{"compound": "Li2GaAlO4", "space_group": "Pc", "system": "+1% biaxial strain in the (001) plane", "method": "PBEsol", "volume [Å³/atom]": 10.6}
{"compound": "KLaTi2O6", "space_group": "P4/mmm", "system": "+3% uniaxial strain along [100]", "method": "LDA", "volume [Å³/atom]": 11.7}